DFT results

MnCoCuGa in F-43m, no. 216 | r²SCAN | ωp 6.61 eV | rms electron group velocity at EF 7.36 ×10⁵ m/s | λ × ρ0 9.81 ×10⁻¹⁶ Ω m² | transport spin polarization 76 %
Pt2Cu5Zn in Pbam, no. 55 | r²SCAN | ωp 5.77 eV | rms electron group velocity at EF 8.81 ×10⁵ m/s | λ × ρ0 13.6 ×10⁻¹⁶ Ω m² | ħω_p,min 5.60 eV | maximum plasma frequency 5.94 eV | resistivity × MFP along the best axis 12.8 ×10⁻¹⁶ Ω m²
LiCo6P4 in P-6m2, no. 187 | r²SCAN | ωp 1.89 eV | rms electron group velocity at EF 2.07 ×10⁵ m/s | λ × ρ0 31.1 ×10⁻¹⁶ Ω m² | ħω_p,min 1.74 eV | maximum plasma frequency 2.15 eV | resistivity × MFP along the best axis 24.2 ×10⁻¹⁶ Ω m²
Sc8Ga2Bi in C2/m | r²SCAN | ωp 1.14 eV | rms electron group velocity at EF 1.20 ×10⁵ m/s | λ × ρ0 49.5 ×10⁻¹⁶ Ω m² | ħω_p,min 0.93 eV | maximum plasma frequency 1.25 eV | resistivity × MFP along the best axis 42.2 ×10⁻¹⁶ Ω m²